## AlTiN2 in No. 141, Be on the N site, ordered phase of the alloy
r²SCAN results
μ(Be): 0 μ_B
relaxation volume: 7.1 Å^3
d_min(Be-Ti): 2.06 Å
d_min(Be-Al): 2.15 Å